compound  symmetry  system  theory  density of states within about 0.4 eV of the Fermi level [states/eV per atom]
ZrSnS2Te2  P-3m1  -  r2SCAN+D3(BJ)  0.376
D019 WIr3  P63/mmc  Pt substituting for Ir, 1 in 18  HSE12s  0.482